First-principles data

Compound, Symmetry, Case, Method, Remark, Result, expt.
CuVO3, "Cm, monoclinic", "(010) facet, 7.8-Å-thick slab", SevenNet-l3i5 (machine-learned potential), -, E_surf 0.61 J/m2, -
CoPdCuSn, "P3m1, trigonal", "(11-20) facet, 3.9-Å-thick slab", HSE, -, magnetization M 0.52 Bohr magnetons per atom, -
Sr2ZnNBi, "P21/m, monoclinic", "(010) facet, 4.2-Å-thick slab", GGA-PBEsol, -, IP 2.46 eV, -
CoFe, "Pm-3m, cubic", "rhodium atom occupying an iron lattice site, site fraction 1/16", GGA-PBEsol, -, a-axis length 2.805 Å; mean dopant–neighbour distance over the 8 closest atoms 2.509 Å; atomic volume change ΔΩ/Ω_0 0.829 %, -
TaNb6Mo2, "C2/m, monoclinic", -, PET-OMat-S (machine-learned potential), -, formation enthalpy -0.06 eV/atom, -
WSi4C5, "R3m, rhombohedral", -, GFN1-xTB (tight binding), -, bulk modulus B_0 193 GPa, -
Sn4Si4CGe7, "P1, triclinic", "antimony atom occupying a silicon lattice site (site 4 of 4), site fraction 1/8", BEEF-vdW, doubtful: it includes the strain energy of another functional's geometry, substitution energy 0.57 eV, -
Ga3AlP2SbAs, P1, -, OFR2, doubtful: it includes the strain energy of another functional's geometry, formation enthalpy -0.37 eV/atom, -
GdNiZn, "P31m, trigonal", "silver atom occupying a nickel lattice site (9-fold site), site fraction 1/9", r²SCAN, -, DOS within ~0.4 eV of E_F 0.642 states/eV per atom; spin polarization near E_F 8.46 %; total spin magnetic moment of the cell 66.72 Bohr magnetons; highest spin magnetic moment among all atomic sites 6.904 Bohr magnetons, -
Sr2FeAuO6, "R-3, rhombohedral", -, r²SCAN, not the ground state, formation enthalpy -1.77 eV/atom, -
SrCaN4, "C2, monoclinic", "europium atom occupying a strontium lattice site, site fraction 1/4", r²SCAN, "doubtful: the cells may be in different spin or electronic states, so their differences needn't come from the stated change", substitution energy -1.04 eV, -
La8GeSe4S3, R-3m, -, r2SCAN+D3(BJ), -, DOS within ~0.4 eV of E_F 0.479 states/eV per atom, -
Ta3Ti2V2C7, "R-3m, rhombohedral", "fluorine atom occupying a carbon lattice site (next to 6 Ta), 14.3% F substitution", PBEsol+DMFT, -, max. long-lived d moment (PM state) 0.139 Bohr magnetons; largest instantaneous d-electron local moment 1.750 Bohr magnetons, -
CaAu2In2, "P-1, triclinic", "cadmium atom occupying an indium lattice site (5-fold site), site fraction 1/12", r2SCAN+SOC, doubtful: it includes the strain energy of another functional's geometry, substitution energy 0.21 eV, -
Sn3Ge3Si2, "Pmm2, orthorhombic", "thallium atom occupying a tin lattice site (next to 4 Si), site fraction 1/12", r2SCAN+rVV10, -, substitution energy 0.90 eV, -
β-Al2TiO5, Cmcm, "Se substituting for O (next to 2 Al and 1 Ti), 1 in 30", RS-DDH, -, calculated widest gap in the density of states around E_F 4.258 eV; calculated energy separation between the highest filled and lowest empty states 4.258 eV, -
PdAg3, -, "(100) slab, t_film ≈ 12 Å, surface ∥ parent {0001}_hex", GGA-PBEsol, -, E_vac − E_F 4.75 eV, -
Ge4SSe3, "Pc, monoclinic", "antimony atom occupying a selenium lattice site (site 2 of 3), site fraction 1/12", BEEF-vdW, doubtful: it includes the strain energy of another functional's geometry, substitution energy 1.64 eV, -
GaB5P6, P1, "Ge substituting for B (site 3 of 5), 1 in 10", HSE, -, calculated widest gap in the density of states around E_F 0.305 eV; calculated energy separation between the highest filled and lowest empty states 0.000 eV, -
CuIn2Sb2, P21/c, "(001) surface, 5.6 Å film", HSE, doubtful: it includes the strain energy of another functional's geometry, E_surf 0.32 J/m2, -
Ba2MgGa7, "P-4m2, tetragonal", "silver atom occupying a magnesium lattice site, site fraction 1/4", SevenNet-l3i5 (machine-learned potential), -, substitution energy 0.11 eV, -
FeCoPt, "I4mm, tetragonal", "(110) facet, 5.7-Å-thick slab", HSEsol, "doubtful: the cells may be in different spin or electronic states, so their differences needn't come from the stated change", DOS within ~0.2 eV of E_F 0.282 states/eV per atom; spin polarization near E_F -21.23 %; highest spin magnetic moment among all atomic sites 3.535 Bohr magnetons, -
V2CrS6, C2/m, "sheet, 1 layer", HSE06+D3(BJ), -, E_vac − E_F 6.40 eV, -
hexagonal diamond (C), -, -, GFN1-xTB (tight binding), -, hole eff. mass (directional harmonic avg.) 0.549 m_e, "C (diamond, Fd-3m): hole mass 1.1 m_e (single crystal, 1e+16 carriers per cm³, 300 K, type IIb, p-type, optical)"